Formula  Symmetry  System  Method  Result
LaTh2  I4/mmm  -  GGA-PBEsol  square-wire resistivity ρ (w = 8 nm, T = 300 K) 37.8 μΩ·cm
In1 P1 S1 Zn1  #31  -  a calculation of effective masses (r2SCAN on HSE06's structure, without spin-orbit coupling)  hole effective mass in the lightest direction 0.14 m0; splitting between the top two valence bands at the VBM 0.46 eV; minimum energy separation to the next conduction band for states near the CBM 0.74 eV; minimum VB1–VB2 splitting over states near the VBM 0.40 eV; mean m* of the heavier charge carrier (r²SCAN) 0.34 m0
CuGaGeS4  I-4  temperature: 300  Boltzmann equation in PET-MAD, on a structure that the potential relaxed and DFT didn't  wave-like tunneling fraction of κ_L at room temperature from the Boltzmann transport equation with a machine learning potential 1 %; four-phonon scattering fraction for heat-carrying phonons at room temperature (BTE, MLIP) 10 %; phonon mean free path at 50% cumulative lattice thermal conductivity at room temperature (BTE, machine-learning potential) 98.2 nm
hexagonal InGaO3  -  -  an independent-particle absorption spectrum (r2SCAN, shifted to HSE06's gap)  birefringence at a wavelength of 589 nm 0.013; refractive index at 589 nm 1.98; computed optical absorption edge minus bandgap 0.26 eV